Computed values

Formula; Symmetry; Theory; Remark; Calculated electronic band gap [eV]
Li3Pr2B3O9; No. 14; HSE06; 4f levels left out; 6.41